Benchmark for Nb3B4 (Immm)

Resistivity at 300 K: calculated: r2SCAN 9.86 μΩ cm; phonons alone in r²SCAN, at 300 K 9.78 μΩ cm; PBEsol 8.983 μΩ cm | expt.: 34 μΩ cm (298 K); 33.5 μΩ cm (300 K)
Band gap: calculated: HISS 0.00 eV; PBEsol 0.00 eV; HSE06 0.00 eV; r²SCAN+rVV10+SOC 0.00 eV; r²SCAN+rVV10 0.00 eV; r²SCAN+SOC 0.00 eV; HSE03 0.00 eV; PBE 0.00 eV; HSE12s 0.00 eV; SCAN 0.00 eV; r2SCAN 0.00 eV; LDA 0.00 eV; OFR2 0.00 eV; LAK 0.00 eV | expt.: 0 eV (metallic, no gap)
Lattice thermal conductivity at 300 K: calculated: r2SCAN 89 W/(m K) | expt.: 20.5 W/(m K) (thermal conductivity, 300 K)